Computed values

crystal & space group & case & functional & result \\
\hline
TiWP & #189 & - & DFT-PBE & average volume per atom 14.5 Å^3/atom \\
Li₇VF₉ & #8 & - & r2SCAN+U & calculated energy band gap 3.92 eV \\
MnBe₅ & #164 & - & DFT-r2SCAN & formation enthalpy -0.08 eV atom⁻¹ \\
SrAlBO₄ & #173 & - & DFT-PBE & theoretical density 3.71 g cm⁻³; formation energy with respect to competing phases 52 meV per atom; energy of cohesion 6.23 eV atom⁻¹ \\
MnPoBr₆ & #146 & - & r2SCAN+U+rVV10 & formation enthalpy -0.81 eV atom⁻¹ \\
Cu2ZnSiTe4 & I-4 & - & r2SCAN+rVV10 & bulk modulus 60 GPa \\
CsSc2F7 & Cmcm & - & r2SCAN+rVV10 & theoretical density 3.27 g cm⁻³; formation energy with respect to competing phases 42 meV per atom; energy of cohesion 5.60 eV atom⁻¹ \\
NaGa₂AlF₆ & #225 & - & DFT-HSE06 & calculated energy band gap 5.14 eV \\
Mn₂FeSi & #216 & transition: Curie & r2SCAN linear response & θ_CW (linear response) -1694 K; energy width of the spin-wave dispersion from a linear-response (LR) calculation 436 meV; D_sw (linear response) 566 meV Å² \\
MoRe₅B₂ & #8 & treated as non-magnetic & DFT-r2SCAN & average volume per atom 12.4 Å^3/atom \\
Ba₃PbS & #167 & - & DFT-PBE & magnetic moment 0.00 μ_B/atom \\
NaMnO₂ & #141 & - & r2SCAN+U+rVV10 & magnetic moment 0.00 μ_B/atom \\